{"compound": "CsDyO2 (cesium dysprosium oxide)", "space_group": "P6_3/mmc", "system": "(0001) slab", "method": "HSE06, as a correction to r2SCAN", "remark": "4f levels left out", "HSE06 E_vac − E_VBM at the most stable surface [eV]": 2.55, "HSE06 electron affinity [eV]": -1.63}
{"compound": "(COS)3(CO2)14", "space_group": "P1", "method": "HSE", "computed energy gap [eV]": 6.11}
{"compound": "Pr3VO7 (praseodymium vanadium oxide)", "space_group": "P6_3", "system": "Ca_Pr", "method": "r2SCAN, against HSE06's band edges", "remark": "4f levels left out", "acceptor ionization energy [eV]": 1.04, "depth ΔE of the deepest defect level from the closer of Ec and Ev [eV]": 1.04}
{"compound": "ZrRhIr2PdAu", "space_group": "C2/m", "method": "r²SCAN", "E_form [eV/atom]": -0.52}
{"compound": "MgBe4N3 (magnesium beryllium nitride)", "space_group": "P-3m1", "system": "spin-paired calculation", "method": "r²SCAN", "computed energy gap [eV]": 0.00}
{"compound": "Rb2ZnTe2 (rubidium zinc telluride)", "space_group": "P4_2/mcm", "method": "r2SCAN+rVV10", "bulk modulus K [GPa]": 18}
{"compound": "TlLa4AlTiTa4O20", "space_group": "P2_1", "method": "r²SCAN", "mass density [g/cm^3]": 7.60, "decomposition energy (negative if stable) [meV per atom]": 75, "energy of cohesion [eV/atom]": 6.98}
{"compound": "intermetallic NiIr2(011) surface", "space_group": "Immm", "system": "spin-paired calculation", "method": "r²SCAN", "E_vac − EF [eV]": 5.02}
{"compound": "K2CdO2 (potassium cadmium oxide)", "space_group": "Pbcn", "method": "r²SCAN", "magnetic moment per atom [Bohr magnetons per atom]": 0.00}
{"compound": "Ba3SiO4(001) surface", "space_group": "I4/mcm", "method": "r²SCAN", "E_vac − EF [eV]": 2.53}
{"compound": "Cs5AsS4", "space_group": "Cmc21", "system": "(010) surface", "method": "r2SCAN+rVV10", "ionisation energy I at the semilocal level [eV]": 3.27, "semilocal electron affinity χ = E_vac − EC [eV]": 1.25}
{"compound": "MgWN2", "space_group": "R3m", "system": "(11-20) surface", "method": "r²SCAN", "surface energy per unit area [J m-2]": 3.44}
{"compound": "Cd2Zn2PSeSBr", "space_group": "Pc", "method": "r²SCAN", "bulk modulus K [GPa]": 52}
{"compound": "RbB4CN3", "space_group": "Cmcm", "method": "HSE", "computed smallest direct gap [eV]": 2.29, "computed electronic band gap Eg with SOC included [eV]": 2.29}
{"compound": "SrCaBN2H", "space_group": "Pnma", "method": "r²SCAN", "mean atomic volume [Å³/atom]": 15.1}
{"compound": "Na3LiMo6Se8 (sodium lithium molybdenum selenide)", "space_group": "P-1", "system": "V_Se^{×}", "method": "r²SCAN", "vacancy-induced Δμ_tot [Bohr magnetons]": 0.00}